DFT results

Calculations on V2IrPd (P4/mmm) with r2SCAN yield a maximum sphere-projected spin moment of 0.84 μB.

Calculations on BaCuGe2 (R-3m) with r2SCAN yield an absolute value of eQV_zz/h at the copper nucleus of 8.48 MHz, a highest zero-field quadrupole resonance frequency of the Cu nuclei of 4.24 MHz, a zz component of the Ge electric-field-gradient tensor in its principal axis system of -0.31 ×10²¹ V/m², a Ge-site field-gradient asymmetry parameter of 0.00, an absolute value of eQV_zz/h at the germanium nucleus of 1.45 MHz and a highest zero-field quadrupole resonance frequency of the Ge nuclei of 0.241 MHz.

With r2SCAN, we obtain for SrIr6SiSb3 (P-6m2) a ΔHf of -0.4 eV/atom.

Calculations on Mg3Pd2Zn3 (Cmcm) with r2SCAN yield a calculated band gap Eg of 0.0 eV.

Calculations on Ti2Nb3Si4 (P21/c) with r2SCAN yield a density of states at the Fermi level of 0.37 per eV per atom.

With r2SCAN, we obtain for Ba8Ge2Si (C2/m) an energy above the convex hull of 78 meV atom⁻¹, an energy of cohesion of 3.00 eV/atom and a mass per unit volume of 4.53 g/cc.

With r2SCAN, we obtain for YPtSn2 (P4/nmm) a cell volume per atom of 23 Å³ per atom.

Calculations on NbCu3 (Pmmn) with r2SCAN yield an absorptive part of the interband relative permittivity at 0.5 eV of 39, an absorptive part of the interband relative permittivity at 0.75 eV of 40, an absorptive part of the interband relative permittivity at 1 eV of 34, an absorptive part of the interband relative permittivity at 1.25 eV of 31, an absorptive part of the interband relative permittivity at 1.5 eV of 26 and an absorptive part of the interband relative permittivity at 2 eV of 26.

Calculations on Ba2Pd4AgGe3 (P-4m2) with r2SCAN yield a real part of the dielectric constant at a wavelength of 633 nm of -7.1 and an imaginary part of the relative permittivity at 633 nm of 12.

Calculations on Hf3TaV8 (P3m1) with r2SCAN yield a mean net atomic charge of Hf from Bader analysis of 1.02 e, a mean net atomic charge of Ta from Bader analysis of -0.09 e and a mean net atomic charge of V from Bader analysis of -0.37 e.

With r²SCAN+rVV10, we obtain for Fr2LaAgBr6 (Fm-3m) a dNN(Ag–Br) of 2.81 angstrom, a dNN(La–Br) of 2.90 angstrom and a dNN(Fr–Br) of 4.04 angstrom.

Calculations on CuTiF6 (I4/mmm) with r²SCAN shifted to the HSE06 gap yield an E_onset (direct absorption, α = 1/μm) of 4.42 eV, a calculated blueshift of the absorption onset from the bandgap of 0.22 eV, an E_onset (direct absorption, α = 10/μm) of 4.75 eV, an α_dir(589 nm) of 0.00 per μm and an ideal PCE at 0.5 μm absorber thickness (direct transitions only) of 0.0 %.

With r²SCAN+rVV10, we obtain for C38H8F20Mo2N2O8 (P-1) a N 2p electron count per atom (filled states) of 3.3, a nitrogen 2p band centre (filled states only, valence band top at zero) of -5.05 eV, a H 1s electron count per atom (filled states) of 0.6, a hydrogen 1s band centre (filled states only, valence band top at zero) of -7.03 eV, a Mo 4d electron count per atom (filled states) of 4.5 and a molybdenum 4d band centre (filled states only, valence band top at zero) of -1.91 eV.

With r2SCAN, we obtain for Ti2FePt (P4/mmm) an absorptive part of the interband relative permittivity at 0.5 eV of 68, an absorptive part of the interband relative permittivity at 0.75 eV of 52, an absorptive part of the interband relative permittivity at 1 eV of 46, an absorptive part of the interband relative permittivity at 1.25 eV of 28, an absorptive part of the interband relative permittivity at 1.5 eV of 21 and an absorptive part of the interband relative permittivity at 2 eV of 19.

With r2SCAN, we obtain for V5Ru2Ir (I4/mmm) a μ0M of 0.16 T and a degree of spin polarisation at the Fermi energy of 68 %.

With r2SCAN, we obtain for RbPaTiO5 (C2/c) a cell volume per atom of 17 Å³ per atom.